{"compound": "amorphous In-Ga-Zn oxide (In:Ga:Zn = 1:2:1)", "system": "O atom (of those within 4 Å) whose 1s level changes most at an O vacancy holding one H (charge -1; with two electrons trapped on metals)", "method": "HSE06 ΔSCF on r²SCAN geometries", "remark": "not checked against measurements; a learned potential made the glass; some sites may ionize in a larger cell; some sites aren't minima in HSE06; some sites include a lasting rearrangement of the glass; most sites are probably less stable than at charge +1", "1σ of the O 1s CLS (N = 28 sites) [eV]": 0.43}
{"compound": "amorphous In-Ga-Zn oxide (In:Ga:Zn = 1:4:1)", "system": "O atom (of those within 4 Å) whose 1s level changes most at interstitial H (charge -1)", "method": "LAK ΔSCF on r²SCAN geometries", "remark": "not checked against measurements; a learned potential made the glass; some sites include a lasting rearrangement of the glass; most sites probably have a lower form", "1σ of the O 1s CLS (N = 32 sites) [eV]": 0.40}
{"compound": "amorphous In2O3", "system": "O atom (of those within 4 Å) whose 1s level changes most at interstitial H (charge -1)", "method": "r²SCAN ΔSCF", "remark": "not checked against measurements; a learned potential made the glass; some sites aren't minima in HSE06; some sites include a lasting rearrangement of the glass; most sites probably have a lower form", "1σ of the O 1s CLS (N = 28 sites) [eV]": 0.29}
{"compound": "a-In-Zn-O (cation ratio In:Zn = 5:1)", "system": "O atom (of those within 4 Å) whose 1s level changes most at interstitial H (charge -1)", "method": "LAK ΔSCF on r²SCAN geometries", "remark": "not checked against measurements; a learned potential made the glass; some sites aren't minima in HSE06; some sites include a lasting rearrangement of the glass; most sites probably have a lower form", "1σ of the O 1s CLS (N = 30 sites) [eV]": 0.32}
{"compound": "amorphous indium gallium zinc oxide with an atomic ratio of In:Ga:Zn = 2:1:2", "system": "O atom (of those within 4 Å) whose 1s level changes most at an O vacancy (charge +2)", "method": "HSE06 ΔSCF on r²SCAN geometries", "remark": "not checked against measurements; a learned potential made the glass; some sites include a lasting rearrangement of the glass", "1σ of the O 1s CLS (N = 31 sites) [eV]": 0.48}
{"compound": "amorphous indium gallium zinc oxide with an atomic ratio of In:Ga:Zn = 2:1:3", "system": "hydroxyl's O at interstitial H (charge -1; with two electrons trapped on metals)", "method": "HSE06 ΔSCF on r²SCAN geometries", "remark": "a learned potential made the glass; most sites may ionize in a larger cell; some sites aren't minima in HSE06; most sites include a lasting rearrangement of the glass; most sites are probably less stable than at charge +1", "1σ of the O 1s CLS (N = 29 sites) [eV]": 0.46}
{"compound": "amorphous InGaZnO4 (cooled at 3 K/ps)", "system": "O atom (of those within 4 Å) whose 1s level changes most at interstitial H (charge -1)", "method": "LAK ΔSCF on r²SCAN geometries", "remark": "not checked against measurements; a learned potential made the glass; most sites include a lasting rearrangement of the glass; most sites probably have a lower form", "1σ of the O 1s CLS (N = 31 sites) [eV]": 0.41}
{"compound": "amorphous In-Ga-Zn oxide (In:Ga:Zn = 3:2:1)", "system": "O atom (of those within 4 Å) whose 1s level changes most at an O vacancy (charge +2)", "method": "HSE06 ΔSCF on r²SCAN geometries", "remark": "not checked against measurements; a learned potential made the glass; some sites aren't minima in HSE06; some sites include a lasting rearrangement of the glass", "1σ of the O 1s CLS (N = 36 sites) [eV]": 0.54}